First-principles data

Si(100)-(2×1) with the dangling bond of every dimer atom saturated by one H, C atom (in C12H30HfN3; bonded to 2 H, N and C; one of 6 alike) of the adsorbed product of the step Si-H* + Hf(NEt2)4 → Si-Hf(NEt2)3* + HNEt2, coverage = 0.85/nm2 | r²SCAN ΔSCF on r²SCAN+rVV10 geometries (remark: not checked against measurements; the product may have lower forms) | core-level C 1s binding-energy shift (relative to C bonded to 2 H, N and C in gaseous Hf(NEt2)4) 0.17 eV | initial-state part of the C 1s shift (relative to C bonded to 2 H, N and C in gaseous Hf(NEt2)4) 1.03 eV | final-state (screening) part of the C 1s shift (relative to C bonded to 2 H, N and C in gaseous Hf(NEt2)4) -0.86 eV
Ru(0001) (clean surface), C atom (in C2H5; bonded to 2 H and C, and to 2 Ru of the surface) of reacted GaEt3 (split into C2H5Ga (on Ru) and 2 × C2H5 (on Ru)), coverage = 0.99/nm2 | r²SCAN ΔSCF on r²SCAN+rVV10 geometries (remark: not checked against measurements; other products may be lower) | core-level C 1s binding-energy shift (relative to C bonded to 2 H, C and Ga in gaseous GaEt3, after adding the adsorbate-free surface's work function) -0.39 eV | initial-state part of the C 1s shift (relative to C bonded to 2 H, C and Ga in gaseous GaEt3, after adding the adsorbate-free surface's work function) 2.49 eV | final-state (screening) part of the C 1s shift (relative to C bonded to 2 H, C and Ga in gaseous GaEt3, after adding the adsorbate-free surface's work function) -2.88 eV
amorphous Al2O3 with a surface OH density of 7.2 nm⁻², C atom (bonded to 3 H and Si; C-Si 1.84 Å) of intact adsorbed SiMe2(NMe2)2, coverage = 0.90/nm2 | PBEsol ΔSCF on r²SCAN+rVV10 geometries (remark: not checked against measurements; one small patch, and a learned potential made the glass; the surface is metastable, as it has a lower form) | C 1s core-electron binding energy shift (ΔCEBE) from C with 3 H and one Si as bonded neighbors in an isolated Me2Si(NMe2)2 molecule 0.01 eV
hydroxylated monoclinic HfO2(-111), with 2.3 terminal OH and 2.3 bridging OH per nm², C atom (bonded to 2 H and 2 C; one of 2 alike) of intact adsorbed BuNH2, coverage 0.76 per nm² | HSE06 ΔSCF on r²SCAN+rVV10 geometries (remark: not checked against measurements) | core-level C 1s binding-energy shift (relative to C bonded to 2 H and 2 C in gaseous BuNH2, 1.52 and 1.52 Å from its heavy neighbours) -0.36 eV